First-principles data

1. α-quartz SiO2, boron at the silicon position complexed with an oxygen-site vacancy, charge 0, spin 1/2, about C1 symmetry, nucleus: O with 2 Si at 1.61 to 1.63 Å, 1.63 Å from the atom with the most spin: HSE06 principal component of A(¹⁷O) with the smallest absolute value -37.7 MHz, intermediate-magnitude principal value of the ¹⁷O hyperfine tensor -38.8 MHz, ¹⁷O HFC principal value Aii (greatest in magnitude) -76.2 MHz, core-polarisation term of the isotropic ¹⁷O HFCC 9.28 MHz
2. β-Si3N4(0001) with surface densities of 6.0 nm⁻² for NH2 and 6.0 nm⁻² for NH, band of the antisymmetric N-H stretch of weakly hydrogen-bonded NH2 bonded to Si (4 modes per cell) at the reacting site before the step N-MoF5* + NH3 → N-MoF4(NH2)* + HF (earlier: MoF6 binds at N-H and loses F as HF; one surface proton had also moved), computational cell 1.5 nm² in area: rev-vdW-DF2 (remark: not checked against measurements) IR intensity per cell with the field normal to the surface 13 km/mol
3. hydroxylated α-Al2O3(0001), with 15.3 bridging OH per nm², band of the O-H stretch of OH bonded to two Al (one mode per cell) at the reacting site after the step O-H* + Hf(MeCp)2Me(OMe) → O-Hf(MeCp)2(OMe)* + CH4, 1.4 nm² cell: r2SCAN+rVV10 (remark: not checked against measurements; the product may have lower forms) IR intensity per cell with the field normal to the surface 26 km/mol
4. clean (0001) surface of ruthenium, reaction Ru(dmbd)(CO)3 → Ru(dmbd)(CO)2* + CO* (Ru(dmbd)(CO)3 = tricarbonyl(2,3-dimethylbutadiene)ruthenium) at a full inhibitor layer of trimethoxy(propyl)silane (bound by Si(nPr)(OMe)3 → SiC6H15O3* + ½ H2; 1.9 per nm²), less one molecule per cell,, 1.57 nm² supercell, gas pressure 10 Pa: transition-state theory on r2SCAN+rVV10 (remark: not checked against measurements; from a constrained structure, not a true saddle; with estimated vibrations) decadic logarithm of the reverse reaction rate constant, k in s⁻¹, at 250 °C 10.9, log10 of the reaction probability at 250 °C 0.0
5. gas-phase dissociation GaMe2(NHMe) → GaMe(NHMe) + CH3: B2GP-PLYP-D3(BJ)//ωB97X-D3(BJ) (remark: not checked against measurements) 0 K bond dissociation energy 3.22 eV
6. the aqueous half-reaction [MoO3F(OH)]²⁻ + H2O + H⁺ + e⁻ ⇌ [MoOF(OH)4]²⁻: LC-ωPBE-D3(BJ)/SMD//B3LYP-D4 with no outer waters (remark: the same calculation in ωB97M-V/SMD missed its lab check; the method's mean absolute error on like measurements is 0.44 V) standard electrode potential vs SHE -0.11 V
7. amorphous Ga2O3, Ga atom (neighbours O at 1.84, 1.86, 1.93, 1.99 and 2.02 Å; nearest metal Ga at 2.80 Å; 3.08 Å from the defect) at interstitial H (charge 0; as unbonded H; nearest metals Ga at 2.4 Å, Ga at 2.7 Å, Ga at 2.8 Å, Ga at 2.9 Å and Ga at 3.0 Å): HSE06 on r2SCAN geometries (remark: a learned potential made the glass; this method's Ga and In couplings were 30 to 70% too small in two measured radicals; the isotropic part lacks core polarization; this form is never the stable one in HSE06) ⁶⁹Ga isotropic HFC constant -9.7 MHz, smallest-magnitude principal component of the ⁶⁹Ga HFC tensor -9.0 MHz, ⁶⁹Ga hyperfine tensor eigenvalue of second-largest magnitude -9.9 MHz, ⁶⁹Ga hyperfine principal value (largest in magnitude) -10.3 MHz
8. EI fragmentation HN3 + e⁻ → [NH]⁺ + N2 + 2e⁻ (gas phase), parent molecule: hydrazoic acid: PBE0-D3(BJ)//ωB97X-D3(BJ) (remark: a ground state's spin is unsure) thermodynamic threshold energy at 0 K 14.70 eV
9. 4H-SiC, chlorine at the carbon position complexed with a silicon-site vacancy, 4H polytype, charge +2, spin 3/2, on the hexagonal site of Si and the quasi-cubic site of C, about Cs symmetry, nucleus: Si with 4 C at 1.85 to 1.90 Å, 1.85 Å from the atom with the most spin, mean of 2 alike: PBEsol on HSE06 geometries (remark: a state with opposed spins is lower; the ground state is unsure; the isotropic part lacks core polarization) ²⁹Si a_iso 8.50 MHz, anisotropic part b of the silicon-29 hyperfine interaction (where A∥ = a + 2b) -0.11 MHz
10. gaseous Pt(cod), name: (1,5-cyclooctadiene)platinum: ωB97X-D3(BJ) zero-point vibrational energy (ZPVE) 4.998 eV
11. FeSi-type RuSi (P213, no. 198), cobalt interstitial, chemical potentials referenced to the elemental phases: HSE06 (remark: an unsure finite-size correction; a lower state may be missing; a hybrid suits this metal reservoir poorly; not checked against measurements) defect formation enthalpy with the Fermi energy at midgap 3.20 eV, favoured charge state with the Fermi energy at the middle of the band gap 1 e, ΔEf(q = +1) with the Fermi energy at the VBM 2.82 eV, ΔEf(q = 0) with the Fermi energy at the VBM 3.21 eV, ΔEf(q = -2) with the Fermi energy at the VBM 4.32 eV
12. Be-substituted ZnO (P63mc, Zn-site dopant fraction 6.25%, dopant concentration 2.6×10²¹ cm⁻³), periodic dopants in charge state q = 0, undoped lattice parameters from r2SCAN, w/o SOC: LAK on r2SCAN geometries (remark: the same calculation in HSE06 missed its lab check) calculated doping-induced change in the separation of the host-like conduction and valence band edges 0.105 eV
13. monoclinic ZrO2 (P21/c, no. 14), molybdenum at the zirconium position, M_tot = 0 μ_B at q = +2, M_tot = 1 μ_B at q = +1: HISS (remark: this method missed its lab check) E(2+/+) - E_VBM 2.30 eV, E_CBM - E(2+/+) 3.83 eV
14. fcc-Cu(111)/hcp-Ru(0001) interface at an interfacial Cl coverage of 6.8 atoms nm⁻², sequence from the lowest layer up, 13:12 near-coincidence of surface cells, strains within 1.4%, 16° rotation between one crystal's close-packed rows and the next's: r2SCAN (remark: an idealized interface) mean Bader charge of the interlayer's Cl atoms -0.60 e, minimum Cl–Cu separation 2.24 Å
15. wurtzite GaN(0001) capacitor with W-terminated WN(0001) electrodes under short-circuit boundary conditions, 8 cation planes thick, NiAs-type WN strained to fit the film, single domain: PBEsol on r2SCAN+rVV10 geometries (remark: not checked against measurements; an interface reacted; carriers spilled into the film in r2SCAN+rVV10, so barriers and fields reflect a pinned band edge, not the interface) Ez in the film (+z along the out-of-plane polarization) 2.9 MV/cm
16. amorphous In-Ga-Zn oxide (In:Ga:Zn = 3:1:2), O atom (bonded to 2 In, 1 Ga and 1 Zn; 2.58 Å from the defect) at an O vacancy (charge 0; the missing O was bonded to 2 In, 1 Ga and 1 Zn; nearest metals In at 1.5 Å, In at 1.7 Å, Ga at 2.3 Å, Zn at 2.9 Å and Ga at 3.4 Å): r2SCAN (remark: not checked against measurements; a learned potential made the glass; includes a lasting rearrangement of the glass; with the core hole its sign may differ) O 1s binding energy shift in the initial-state approximation, relative to the O mean in the pristine film 0.51 eV, defect-induced initial-state shift in the O 1s binding energy of the same atom 0.17 eV
17. gaseous NbO, name: niobium monoxide: r2SCAN-D4//ωB97X-D3(BJ) (remark: the doublet is spin-contaminated, so the true gap may differ much) electronic energy difference E(doublet) − E(quartet) 0.43 eV
18. a-InGaZnO (In:Ga:Zn = 2:1:3), O atom (bonded to 2 In and 1 Zn; 1.54 Å from the defect) at interstitial H (charge +1; as a hydroxyl; nearest metals Zn at 2.4 Å, Zn at 2.4 Å, In at 2.7 Å, In at 2.8 Å and In at 2.8 Å): LAK on r2SCAN geometries (remark: such values missed their lab check; a learned potential made the glass) ¹⁷O quadrupole coupling C_Q (eQV_zz/h) 3.87 MHz
19. gas-phase unimolecular decomposition of the W(CO)3(N2) cation to the W(CO)3 cation and neutral N2: ωB97M-V//ωB97X-D3(BJ) (remark: not checked against measurements; far from the other functionals) dissociation energy (T = 0 K) 1.11 eV
20. gas-phase dissociation Sc(vinyl)Cl2 → ScCl2 + C2H3: ωB97M-V//ωB97X-D3(BJ) (remark: not checked against measurements; unsure, as CCSD(T) disagrees) 0 K bond dissociation energy 3.51 eV
21. low-density amorphous InGaZnO4 (5.24 g/cm³), nearest metal to an H on metal at interstitial H (charge -1): r2SCAN ΔSCF (remark: not checked against measurements; a learned potential made the glass; some sites include a lasting rearrangement of the glass; most sites probably have a lower form) 1σ scatter in ΔEB(In 3d) over 10 sites where the atom is In 0.31 eV
22. P replacing Si at the (211) twin in C11b-structured WSi2, one segregated atom for every 0.85 nm² of boundary: PBEsol (remark: not checked against measurements) solute-induced change in the work of separation per solute atom in the Rice-Wang model, lowest-energy site on either fracture surface (negative = embrittling) -0.68 eV
23. gaseous Nb(O)H2⁻, anion of: dihydridooxoniobium: ωB97M-V//ωB97X-D3(BJ) multiplicity of the most stable spin state 3
24. bare Pt(111), surface Pt atom (bonded to 9 Pt, and to Mo of the adsorbate; 0.1 Å above the adsorbate-free surface's top heavy atom; one of 2 alike) beside the adsorbed product of the step MoO2Cl* → MoO2* + Cl* (earlier: MoO2Cl2 dissociates at its bond to Cl), coverage 0.94 per nm²: r2SCAN ΔSCF on r2SCAN+rVV10 geometries (remark: its lab check passed, but had no case like this; the program warned about the relaxation's electronic state; the product may have lower forms) Fermi-referenced Pt 4f7/2 XPS binding energy calibrated to a single measured peak 71.51 eV, EB(Pt 4f7/2) − EB(substrate Pt 4f7/2) 0.45 eV, Pt 4f7/2 core-level shift excluding final-state screening, relative to the same line of the substrate 0.07 eV, final-state contribution to the Pt 4f7/2 core-level shift relative to the substrate peak 0.38 eV
25. pair of neutral Cd and Cs atoms in vacuum, best candidate found for the electronic ground state: scalar-relativistic r2SCAN HOMO energy at 2.4 Å -1.93 eV, HOMO energy at 2.6 Å -1.81 eV, HOMO energy at 2.8 Å -1.72 eV, HOMO energy at 3 Å -2.20 eV, HOMO energy at 3.25 Å -2.22 eV, HOMO energy at 3.5 Å -2.25 eV
26. one Mn atom filling a monovacancy 2.4 Å beneath the Al(111) surface: r2SCAN+rVV10 on rescaled rev-vdW-DF2 geometries (remark: the same calculation in rev-vdW-DF2 missed its lab check on pure metals) energy change on replacing one Al with Mn (free-atom Mn and solid Al references) -3.93 eV, segregation energy ΔE_seg referenced to a like site 4.7 Å beneath the surface (negative values favour this site) 0.05 eV
27. a-SiOC (9 at.% C, H-free, Si42C10O64 supercell), reaction Si-C + H2 → Si-H + H-C of one molecule with one Si-C bond, one representative site: d(Si–C) = 1.89 Å, attacked Si neighbors 2 O + 2 C, leaving C neighbors 4 Si, ∠Si–C–Si = 84°, 103°, 112° from this bond: r2SCAN on r2SCAN+rVV10 geometries (remark: not checked against measurements; the glass is a bond-switching model) relative energy ΔE of the reactant complex (free gas + empty glass = 0) 0.34 eV
28. reaction CH3CF2(g) + e⁻ → CH3CF⁺(g) + F⁻(g) + e⁻, parent molecule: 1,1-difluoroethyl radical: r2SCAN-D4//ωB97X-D3(BJ) (remark: not checked against measurements) thermodynamic threshold energy at 0 K 10.29 eV
29. amorphous In-Ga-Zn oxide (In:Ga:Zn = 4:1:1), O atom (bonded to 3 In at 2.06 to 2.19 Å), defect-free, quenched sample 4: r2SCAN (remark: such values missed their lab check; a learned potential made the glass) ¹⁷O quadrupole coupling C_Q (eQV_zz/h) 4.99 MHz, ηQ 0.26
30. reaction AlH2(iPr-amd)* → AlH(iPr-amd)* + H* on Cu(111), iPr-amd: N,N'-diisopropylacetamidinate: rev-vdW-DF2 (remark: this method puts whole depositions too far uphill) ΔE of reaction with adsorbates at infinite separation -0.32 eV
31. 5-layer stack of H-MoTe2 in AbA BcB CaC AbA BcB stacking, site order: bottom to top, uppercase = anion: r2SCAN+rVV10 (remark: not checked against measurements) interlayer adhesion energy per interface 21.65 meV Å⁻², potential step (top vacuum minus bottom vacuum) -212.7 mV, perpendicular 2D polarization P⊥ (positive from bottom to top) -1.883 pC/m
32. nitrided SiO2 on the polar faces of 4H-SiC, C atom (bonded to 1 H at 1.09 Å and 3 Si at 2.00 to 2.02 Å; 3.0 Å from the defect's centre; 0.5 Å into the amorphous SiO2 from the interface at the Si face (0001) of 4H-SiC) at an O vacancy (charge 0; 2.0 Å into the amorphous SiO2 from the interface at the Si face (0001) of 4H-SiC) in a stack: HSE06 (remark: one small model of the interface) carbon partial atomic charge (IAO scheme, ground state) -0.80 e